Simulation summary

crystal	case	functional	remark	log10 of the forward rate constant in s⁻¹ (200 °C)	log10 of the forward rate constant in s⁻¹ (300 °C)	log10 of the forward rate constant in s⁻¹ (400 °C)	log10 of the backward rate constant in s⁻¹ (300 °C, per site at unit coverages)
the reaction cyclo[C(CH(CH3)2)CHCHC(CH3)(O)CHCH]* → cymene* + O* on Ru(10-11)	cymene: p-cymene	harmonic transition-state theory on rev-vdW-DF2	this method missed its lab check on barriers	9.0	9.8	10.3	-1.2
CH3CO* → CH3* + CO* on Mo(110)	-	harmonic transition-state theory on RPBE//rev-vdW-DF2	-	-0.7	1.8	3.5	0.1